Simulation summary

the gas-phase ion-pair formation e⁻ + AcOEt → OEt⁻ + CH3CO⁺ + e⁻, parent molecule: ethyl acetate by CCSD(T)//ωB97X-D3(BJ) (remark: not checked against measurements) -> thermochemical threshold energy at 0 K 9.52 eV
gas-phase dissociative ionization e⁻ + Ti(vinyl)(OMe)3 → Ti(OMe)3⁺ + C2H3 + 2 e⁻ by PBE0-D3(BJ)//ωB97X-D3(BJ) (remark: not checked against measurements) -> thermochemical threshold energy at 0 K 9.31 eV
dissociative electron capture by gaseous GeBrI to give GeBr + I⁻ by r2SCAN-D4//ωB97X-D3(BJ) (remark: not checked against measurements) -> thermochemical threshold energy at 0 K -0.21 eV
the gas-phase dissociative electron attachment e⁻ + TaCl2Br → TaCl2⁻ + Br by CCSD(T)//ωB97X-D3(BJ) (remark: not checked against measurements; a ground state's spin is unsure) -> thermochemical threshold energy at 0 K 2.37 eV
EI fragmentation YH + e⁻ → H⁺ + Y + 2e⁻ in the gas phase by B2GP-PLYP-D3(BJ)//ωB97X-D3(BJ) (remark: not checked against measurements; an atom's spin-orbit lowering may be too small) -> thermochemical threshold energy at 0 K 16.32 eV
dissociative electron attachment to gas-phase C₂F₅CH=CH₂ forming CF₃CFCHCH₂⁻ + F, parent molecule: 3,3,4,4,4-pentafluoro-1-butene by B2GP-PLYP-D3(BJ)//ωB97X-D3(BJ) (remark: not checked against measurements) -> thermochemical threshold energy at 0 K 2.85 eV
polar dissociation of an isolated Mo(C₂H₄)(CO) molecule to Mo(C₂H₄)⁻ and CO⁺ by electron impact by B2GP-PLYP-D3(BJ)//ωB97X-D3(BJ) (remark: not checked against measurements; a ground state's spin is unsure) -> thermochemical threshold energy at 0 K 14.81 eV
the gas-phase dissociative ionization e⁻ + Cu(dmap)2 → Cu(dmap) + dmap⁺ (rearranged) + 2 e⁻, dmap: 1-dimethylamino-2-propoxo by r2SCAN-D4//ωB97X-D3(BJ) (remark: not checked against measurements) -> thermochemical threshold energy at 0 K 8.95 eV
gas-phase ion-pair formation e⁻ + Si(OMe)3(OtBu) → Si(OMe)2(OtBu)⁺ + OCH3⁻ + e⁻ by PBE0-D3(BJ)//ωB97X-D3(BJ) (remark: not checked against measurements) -> thermochemical threshold energy at 0 K 9.54 eV
gas-phase dissociative electron attachment e⁻ + SiEt → Si⁻ + C2H5 by B2GP-PLYP-D3(BJ)//ωB97X-D3(BJ) (remark: not checked against measurements) -> thermochemical threshold energy at 0 K 1.48 eV
EI fragmentation OsI + e⁻ → I⁺ + Os + 2e⁻ in the gas phase by CCSD(T)//ωB97X-D3(BJ) (remark: not checked against measurements; includes a large, rough spin-orbit shift) -> thermochemical threshold energy at 0 K 12.46 eV
electron-impact cracking of Ge(O)H gas to GeO⁺ + H + 2e⁻ by PBE0-D3(BJ)//ωB97X-D3(BJ) (remark: not checked against measurements) -> thermochemical threshold energy at 0 K 11.44 eV